DFT results

an In vacancy near the interface of Al2O3 on cation-terminated In0.5Ga0.5As(001), 6.4 Å into the In0.5Ga0.5As from interface 2, the lower cation-terminated (001) face of In0.5Ga0.5As against Al2O3, at a site bonded to 4 As | r²SCAN (remark: one site in one model; one charge is only metastable; the same calculation in HSE06 missed its lab check) | trap energy ET − EV for the -2/-3 transition, with respect to the In0.5Ga0.5As valence band 0.52 eV